Calculated properties

MoFeSi (Pnma, #62) by DFT (r2SCAN) -> energy of the cheapest swap of two unlike atoms 1.31 eV
Tl₂CdSiTe₄ (I-42m, #121) by r²SCAN+rVV10 -> energy of the cheapest swap of two unlike atoms 0.61 eV
MnCoAl2 (P4/mmm) by DFT (r2SCAN) -> energy of the cheapest swap of two unlike atoms 0.89 eV
Sr₃GaN₃ (P6₃/m, #176) by DFT (r2SCAN) -> energy of the cheapest swap of two unlike atoms 4.06 eV
B2 ZrCo (Pm-3m, #221), elements: metals by DFT (r2SCAN) -> energy of the cheapest swap of two unlike atoms 3.12 eV
Hf₂CuSi₂ (C2/m, #12) by DFT (r2SCAN) -> energy of the cheapest swap of two unlike atoms 0.94 eV
Ag₂CdSnSeS₃ (Cm, #8) by DFT (r2SCAN) -> energy of the cheapest swap of two unlike atoms 0.20 eV
Zr₆Zn₂₃Si (Fm-3m, #225) by DFT (r2SCAN) -> energy of the cheapest swap of two unlike atoms 1.69 eV
Mn₂B₃ (Cmcm, #63) by DFT (r2SCAN) (remark: another defect is cheaper) -> energy of the cheapest swap of two unlike atoms 4.65 eV
Fe₂Ni₃ (C2/m, #12) by DFT (r2SCAN) -> energy of the cheapest swap of two unlike atoms 0.02 eV
Ca₅Si₃ (I4/mcm, #140) by DFT (r2SCAN) (remark: another defect is cheaper) -> energy of the cheapest swap of two unlike atoms 3.41 eV
Ca3IrSn3 (C2/m) by DFT (r2SCAN) -> energy of the cheapest swap of two unlike atoms 1.53 eV
Th₆MnTl₂ (P-62m, #189) by DFT (r2SCAN) -> energy of the cheapest swap of two unlike atoms 0.75 eV
rock-salt SnAs by DFT (r2SCAN) -> energy of the cheapest swap of two unlike atoms 1.09 eV
ZnIn2SnO6 (R3) by DFT (r2SCAN) -> energy of the cheapest swap of two unlike atoms 0.03 eV
AgCdGaTe₃ (C222₁, #20), elements: metals by DFT (r2SCAN) -> energy of the cheapest swap of two unlike atoms 0.18 eV